Computed values

Within PET-OMat-S (machine-learned potential), In3NP2 in No. 156 is found to have a cell volume per atom of 22.8 A^3/atom.
Within rSCAN, Sr-122 (SrFe2As2) in No. 139 is found to have an electronic density of states near the Fermi level (within about 0.2 eV) of 0.541 states/eV per atom.